Task: estimate the PBEsol result for ordered AlAs₀.₅P₀.₅ (P4/mmm, #123).
Answer: mixing energy relative to AlAs and AlP in the Fm-3m structure 19.22 meV/atom